crystal  symmetry  theory  result
Ca2ScAsS2  I4/mmm  r2SCAN meta-GGA  volume 22 Å³/atom
RbAgF2  Pmmn  r2SCAN meta-GGA  volume 18 Å³/atom
Ta2AuBe2  P4/mbm  r2SCAN meta-GGA  magnetic moment 0.0 μB/atom
K2Hg6S7  P-42_1m  r2SCAN meta-GGA  volume 27 Å³/atom